Simulation summary

[HSE06-D3(BJ)//r2SCAN+rVV10] amorphous Si3N4 surface with 4.3 NH2 nm⁻² and 4.3 NH nm⁻², reaction [C8H17O3P]H* + RuO4 → [C8H17O3P]ORuO2(OH)* at a full inhibitor layer of octylphosphonic acid (bound by OctPO3H2 + NH2* → PC8H18O3* + NH3; 4.3 per nm²), less one molecule per cell,, 1.16 nm² cell (remark: not checked against measurements; an unconfirmed saddle; its edge-sharing tetrahedra may be unusually reactive; its electronic state is in doubt; one patch of a glass that a learned potential made; the reference layer relaxed to a lower form; the slab has a lower form): transition-state energy relative to the separated reactants = 0.63 eV, Ea from the adsorbed state = 1.00 eV
[ωB97M-V//ωB97X-D3(BJ)] gaseous AlMe2Ph, name: dimethyl(phenyl)aluminium: C 2p contribution to the orbital from which the electron is removed in vertical ionisation = 97 %, hole-orbital RMS radius (vertical ionisation) = 1.8 Å
[RPBE ΔSCF on r2SCAN+rVV10 geometries] bare Rh(111) surface, S atom (in C4H4S; bonded to C, and to 2 Rh of the surface) of reacted thiophene (rearranged), coverage 1.01 per nm² (remark: its lab check passed, but had no case like this; other products may be lower): S 2p3/2 XPS peak position on a Fermi-referenced binding-energy scale calibrated with one measured line = 162.44 eV
[RPBE//rev-vdW-DF2] cyclo[C(CH(CH3)2)CHCHC(CH3)(O)CHCH]/Ru(10-15) adsorption system (remark: the same calculation in rev-vdW-DF2 missed its lab check): reaction energy to form it from the gases CH4, H2O and H2 = 10.49 eV